Calculated properties

- RuFe3Y2As2P2 (C2): MACE-MPA-0 (machine-learned potential) compression modulus 142 GPa
- GaIn2Te2Se (C2), S replacing Se, 1 of 5 replaced: BEEF-vdW near-Fermi-level density of states (DOS, window half-width ≈ 0.4 eV) 0.426 states/eV per atom